Computed values

PBE+D3(BJ) gives a neutral F interstitial in Mg2CdZnO4 (P4/mmm) (32-atom cell, from the pure elements) (remark: doubtful: it includes the strain energy of another functional's geometry) a formation enthalpy of -0.03 eV. r2SCAN gives the HP3-silicon disulfide(110) surface (11.7 Å thick film) an E_surf of 0.67 J m⁻².